Computed values

We ran harmonic transition-state theory on r2SCAN+rVV10//rev-vdW-DF2 on the reaction AlH3I* → AlH2I* + H* on Al-terminated Al3Ta(110) (remark: the same calculation in rev-vdW-DF2 missed its lab check on barriers) and found that its log10 of the forward rate constant in s⁻¹ at 200 °C is 10.8, its log10 of the forward rate constant in s⁻¹ at 300 °C is 11.2, its log10 of the forward rate constant in s⁻¹ at 400 °C is 11.5 and its common logarithm of the rate constant of the back reaction in s⁻¹ per site, at 300 °C and unit coverages is 12.6.